Q: What does LDA give for a neutral B interstitial in α-B2O3 (P3121) (45-atom cell)?
A: The net spin magnetic moment per cell is 1 μ_B and the largest on-site spin moment is 0.104 μ_B.

Q: What does GGA-PBE give for the (11-20) surface of In2AlP2As (P3m1) (8.3 Å film)?
A: The ionization potential is 5.30 eV.

Q: What does LDA give for orthorhombic Hf3Ni2Si3 (Cmcm) (remark: doubtful: it includes the strain energy of another functional's geometry)?
A: The formation enthalpy is -0.94 eV per atom.

Task: estimate the LDA result for a neutral C self-interstitial in trigonal CSi3 (P3m1) (cell size N_atoms = 36).
Answer: density of electronic states g(E) within roughly 0.4 eV on either side of the Fermi level 0.215 states/eV per atom

Q: What does Stillinger-Weber (force field) give for Cd4ZnSeS4 (Cm)?
A: The shear modulus (VRH average) is 35.30 GPa, the E_Hill is 88.97 GPa, the highest Gamma-point phonon wavenumber of the calculated cell is 424.4 cm⁻¹, the alloy formation enthalpy from the Cm parent compounds Cd4ZnS5 and Cd4ZnSe5 is 1.836 meV atom⁻¹, the Poisson's ratio (Voigt–Reuss–Hill average) is 0.260 and the longitudinal sound speed in the polycrystalline material is 4.694 km/s.

Task: estimate the GGA-PBE result for hexagonal CaGa2GeTe(11-20) surface (P63mc) (6.4 Å thick film).
Answer: density of electronic states g(E) within roughly 0.2 eV on either side of the Fermi level 0.385 states/eV per atom

Q: What does PBE+D3(BJ) give for a two-dimensional crystal of rhombohedral InSbSeTe2 (R3m) (1 monolayer)?
A: The theoretical E_gap is 0.52 eV.

Task: estimate the PET-OMat-S+D3(BJ) (machine-learned potential) result for rhombohedral STeW (R3m).
Answer: volume per atom 20.5 Å3/atom